CCSD(T) with measured sublimation enthalpies predicts that the net reaction RuO4(gas) + 4 HCHO(gas) → Ru(solid) + 4 CO2(gas) + 4 H2(gas) has an enthalpy change of the reaction at 298 K of -9.50 eV. ωB97M-V with measured sublimation enthalpies predicts that the reaction MoO2(acac)2(g) + 9 H2(g) → Mo(s) + 5 C2H4(g) + 6 H2O(g) (acac: acetylacetonate) (remark: this method missed its lab check) has an enthalpy change of the reaction at 298 K of -0.25 eV.